Simulation summary

Formula & Space group & Case & Theory & Remark & Surface energy [J/m2] \\
\hline
TiWCr$_2$N$_2$ & No. 99 & (110) facet, 4.1 Å thick film & HSE06 hybrid DFT & doubtful: it includes the strain energy of another functional's geometry & 2.2 \\